Computed values

Compound  System  Theory  Remark  Core-level C 1s binding energy (from the vacuum level of the adsorbate-free surface, calibrated to one measured line) [eV]
monoclinic HfO2(-111) hydroxylated to 2.3 bridged and 2.3 terminal OH groups/nm²  C atom (in C7H12NOZr; bonded to H, 2 C and Zr; one of 5 alike) of the adsorbed product of the step O-Zr(C5H5)(NMe2)2* + H2O → O-Zr(C5H5)(NMe2)(OH)* + HNMe2 (earlier: ZrCp(NMe2)3 binds at O-H and loses NMe2 as HNMe2), coverage 0.76 per nm²  HSE06 ΔSCF on r²SCAN+rVV10 geometries  its lab check passed, but had no case like this; the product may have lower forms  290.01
α-cristobalite SiO2(101) with 4.9 single silanols per nm²  C atom (in C7H9MgO3; bonded to H, 2 C and Mg) of the adsorbed product of the step O-Mg(EtCp)* + O3 → O-Mg(EtCpO3)* (earlier: Mg(EtCp)2 binds at O-H and loses EtCp as EtCpH), coverage 0.61 per nm²  HSE06 ΔSCF on r²SCAN+rVV10 geometries  its lab check passed, but had no case like this; the product may have lower forms  288.72